DFT results

formula & symmetry & functional & bulk modulus B$_0$ [GPa] \\
\hline
HfPtS4 & P2/m & PBE+D3(BJ) & 42 \\